| crystal | space group | functional | result |
|---|---|---|---|
| triclinic Cs$_{2}$LiNp$_{3}$S$_{8}$ | No. 1 | r2SCAN+rVV10 | DOS effective mass m$_{d}$* of the conduction band 4.5 m₀; effective conduction band density of states (300 K) 2.4e+20 per cm³; splitting between the lowest CB and the next like-spin CB 0.16 eV; separation between the spin-up and spin-down conduction band minima 1.07 eV; hole effective mass 4.7 m₀; hole density-of-states effective mass 3.7 m₀ |
| tetragonal Zr$_{12}$IrIn$_{3}$ | No. 123 | r²SCAN | V/N 21.8 A^3/atom |